Calculated properties

Formula	Space group	Method	Result
SrTh(PO<sub>4</sub>)<sub>2</sub>	C2, No. 5	r²SCAN	m<sub>e</sub>* along b 7.5 m_e; electron mass parallel to the a-axis 26 m_e
TlPuSe<sub>2</sub>	P6<sub>3</sub>/mmc, No. 194	r2SCAN+rVV10	m<sub>e</sub>* in the ab plane 5.9 m_e
KBaLaF<sub>6</sub>	P-6, No. 174	r²SCAN	electron mass parallel to the c-axis 31 m_e
alpha-molybdenum(III) chloride	C2/m, No. 12	r2SCAN+U+rVV10	conduction-band effective mass at 8° from [101] 4.3 m_e; m<sub>e</sub>* along b 8.1 m_e; conduction-band effective mass at 8° from [10−1] 20 m_e